First-principles data

LiY2TaO6 [R3] by r2SCAN + SOC → spin splitting of the valence band 30 meV, conduction band spin-splitting energy 92 meV
C22H18Cr2HgO10 [P-1] by r2SCAN + SOC → spin splitting of the valence band 0.00 meV, VB spin-splitting coefficient α 0.00 eV Å, conduction band spin-splitting energy 0.00 meV, spin-splitting coefficient α for conduction electrons 0.00 eV Å
Na2BiScO4 (sodium bismuth scandium oxide) [No. 10] by r2SCAN + SOC → spin splitting of the valence band 0.00 meV, VB spin-splitting coefficient α 0.00 eV Å, conduction band spin-splitting energy 0.00 meV, spin-splitting coefficient α for conduction electrons 0.00 eV Å
NiSc6Br10 (nickel scandium bromide) [No. 2] by r2SCAN + SOC → spin splitting of the valence band 0.00 meV, VB spin-splitting coefficient α 0.00 eV Å, conduction band spin-splitting energy 0.00 meV, spin-splitting coefficient α for conduction electrons 0.00 eV Å
TlAl(CO3)2 [R-3] by r2SCAN + SOC → spin splitting of the valence band 0.00 meV, VB spin-splitting coefficient α 0.00 eV Å, conduction band spin-splitting energy 0.00 meV, spin-splitting coefficient α for conduction electrons 0.00 eV Å
C30H22N2 [No. 2] by r2SCAN + SOC → spin splitting of the valence band 0.00 meV, VB spin-splitting coefficient α 0.00 eV Å, conduction band spin-splitting energy 0.00 meV, spin-splitting coefficient α for conduction electrons 0.00 eV Å
Cu3In2GaSe6 (copper indium gallium selenide) [No. 5] by r2SCAN + SOC → spin splitting of the valence band 0.00 meV, VB spin-splitting coefficient α 0.05 eV Å, conduction band spin-splitting energy 0.00 meV, spin-splitting coefficient α for conduction electrons 0.23 eV Å
Na2CeCl6 (sodium cerium chloride) [No. 148] by r2SCAN + SOC → spin splitting of the valence band 0.00 meV, VB spin-splitting coefficient α 0.00 eV Å, conduction band spin-splitting energy 0.00 meV, spin-splitting coefficient α for conduction electrons 0.00 eV Å
C2H6O2N4 [P21/c] by r2SCAN + SOC → spin splitting of the valence band 0.00 meV, VB spin-splitting coefficient α 0.00 eV Å, conduction band spin-splitting energy 0.00 meV, spin-splitting coefficient α for conduction electrons 0.00 eV Å
C16H12CdN2O8 [No. 13] by r2SCAN + SOC → spin splitting of the valence band 0.00 meV, VB spin-splitting coefficient α 0.00 eV Å, conduction band spin-splitting energy 0.00 meV, spin-splitting coefficient α for conduction electrons 0.00 eV Å
Rb2Tl2PbBr6 (rubidium thallium lead bromide) [No. 12] by r2SCAN + SOC → spin splitting of the valence band 0.00 meV, VB spin-splitting coefficient α 0.00 eV Å, conduction band spin-splitting energy 0.00 meV, spin-splitting coefficient α for conduction electrons 0.00 eV Å
Mg3BaGeN4 [No. 8] by r2SCAN + SOC → spin splitting of the valence band 0.00 meV, VB spin-splitting coefficient α 0.08 eV Å, conduction band spin-splitting energy 0.00 meV, spin-splitting coefficient α for conduction electrons 0.06 eV Å